fluorinated β-Ga₂O₃(010) with 2.9 terminal and 8.7 bridging F per nm², etch step *GaF3 + *O + HF(g) + H2O(g) → *GaF3-F + *O-H + H2O(g) (HF splitting its H-F bond over GaF3 and O, with H2O as the proton's relay), in-plane cell area of 1.37 nm² by RPBE//r2SCAN+rVV10 (remark: not checked against measurements; a barrierless path may exist; a higher saddle may lie on the way; the saddle covers only a later part of the step; the surface is metastable, as it has a lower form) => activation energy Ea with respect to the adsorbed reactant state 0.61 eV, energy of the transition state with respect to the infinitely separated reactants -0.66 eV, overall Ea (max. rise from any state to a later one, incl. desorption) 0.97 eV